Computed values

Within DFT-PBEsol, interstitial N next to a vacancy of Al in IrAl in Pm-3m (remark: not checked against measurements; a lower pair with a displaced host atom isn't counted; only metastable, as the same atoms are lower as a pair) is found to have a defect formation energy relative to the lowest-energy N site at the Ir-rich limit where a native defect becomes spontaneous of 2.66 eV, a defect formation energy relative to the lowest-energy N site at the Al-rich limit where a native defect becomes spontaneous of 2.99 eV and a relative formation energy of N (most stable site = 0) at chemical potentials midway between the two limits of 2.83 eV.